At the HSE06-D3(BJ)//r²SCAN+rVV10 with a CCSD(T) cluster correction level, the reaction GeH3* + H* → GeH2* + H2(g) (elimination from an adsorbed fragment; the group's H leaves with the other site's H) at two bonded surface atoms (Ge-GeH3 and Ge-H) on H/Ge(110) surface, H-covered everywhere but the reaction site (1.36 nm² slab cell) (remark: not checked against measurements; other bonds change too) shows a reverse barrier (from the adsorbed products) of 0.33 eV.